First-principles data

At the WC level, Ag replacing Zn (Ag_Zn) in Ni6Zn2C [#225] (1 in 8) (remark: doubtful: it includes the strain energy of another functional's geometry) shows an energy of substitution of 1.78 eV.

At the DFT-HSE06 level, W replacing Ta (W_Ta) in K3TaSe2Po2 [#42] (1 in 4) (remark: doubtful: it includes the strain energy of another functional's geometry) shows an energy of substitution of 2.44 eV.

At the MACE-MPA-0 (machine-learned potential) level, Ga replacing Mg (Ga_Mg) (site 1 of 4) in Mg9In2Al [#123] (1 in 36) shows an energy of substitution of -0.17 eV.

According to r2SCAN-L, vanadium replacing Ta (site 3 of 4) in ordered Ta0.8Nb0.2N [#8] (1 in 12) (remark: doubtful: it includes the strain energy of another functional's geometry) has an energy of substitution of 0.19 eV.

At the DFT-r2SCAN level, Zn replacing Nb (Zn_Nb) in wolframite InNbO4 (1 in 4) shows an energy of substitution of 11.08 eV.

At the r2SCAN+D3(BJ) level, Ba substituting for Ca in CaV2O5 [P21/m] (1 in 4) shows an energy of substitution of 0.47 eV.

According to r2SCAN+D3(BJ)-ATM, Te replacing As (Te_As) in SrCaCu2As2 [#164] (1 in 8) has an energy of substitution of 0.67 eV.

At the PET-OMat-S (machine-learned potential) level, S replacing As (S_As) in chalcopyrite CdGeAs2 (1 in 16) shows an energy of substitution of -0.22 eV.

At the DFT-HSE06 level, Ta replacing Mo (Ta_Mo) in Ti2WMoTe8 [#25] (1 in 4) (remark: doubtful: it includes the strain energy of another functional's geometry) shows an energy of substitution of -0.75 eV.

At the rVV10 level, Ti replacing Ga (Ti_Ga) in Heusler Co2MnGa [#225] (1 in 8) shows an energy of substitution of -0.43 eV.

At the SCAN+rVV10 level, Se substituting for S (site 2 of 8) in Hf4ZrS8Te2 [P3m1] (1 in 24) (remark: doubtful: it includes the strain energy of another functional's geometry) shows an energy of substitution of 0.53 eV.

At the DFT-HSE06 level, Pb replacing Sc (Pb_Sc) in thortveitite-type Sc2Ge2O7 (1 in 6) shows an energy of substitution of 7.83 eV.

According to DFT-PBEsol, Ga replacing Ge (Ga_Ge) in La4Ge2As [#122] (1 in 8) has an energy of substitution of 0.92 eV.

According to SOGGA, Pd replacing Cu (Pd_Cu) (site 1 of 3) in Zr2NiCu3Si4 [#115] (1 in 12) (remark: doubtful: it includes the strain energy of another functional's geometry) has an energy of substitution of -0.54 eV.

At the DFT-r2SCAN level, Al substituting for Si (site 2 of 2) in Mg3Y2Si3N8 [Pm] (1 in 6) shows an energy of substitution of 1.24 eV.

At the DFT-r2SCAN level, Zn substituting for Ga in InGaS3 [P61] (1 in 6) shows an energy of substitution of 1.60 eV.

According to DFT-PBEsol, Hf replacing W (Hf_W) in tetragonal BaWO4 (1 in 4) has an energy of substitution of 2.94 eV.

At the r2SCAN-L level, Re replacing Ta (Re_Ta) in A15 Ta3Au (1 in 24) (remark: doubtful: it includes the strain energy of another functional's geometry) shows an energy of substitution of 0.04 eV.

At the DFT-HSE06 level, Ga replacing B (Ga_B) in Ba3Pt7B2 [#12] (1 in 6) shows an energy of substitution of 0.15 eV.

According to r2SCAN+rVV10, Cr replacing Sn (Cr_Sn) in NiAs-type PtSn (1 in 16) has an energy of substitution of 1.33 eV.

According to optB88-vdW, Pd substituting for Rh (site 2 of 3) in La2Rh4AgAs3 [C222] (1 in 12) (remark: doubtful: it includes the strain energy of another functional's geometry) has an energy of substitution of 0.26 eV.

At the r2SCAN+rVV10 level, Ga replacing Ni (Ga_Ni) (next to 2 Ag, 4 Cu, 4 Ni and 2 Sn) in Ni8AgCu4Sn3 [#47] (1 in 16) shows an energy of substitution of 0.08 eV.

At the N12 level, Ag replacing Rh (Ag_Rh) (next to 8 In and 6 Rh) in Rh5AuIn4 [#123] (1 in 20) (remark: doubtful: it includes the strain energy of another functional's geometry) shows an energy of substitution of 1.18 eV.

At the MS-PBEl level, Si replacing N (Si_N) in Zr2N2Se [#194] (1 in 16) (remark: doubtful: it includes the strain energy of another functional's geometry) shows an energy of substitution of 6.18 eV.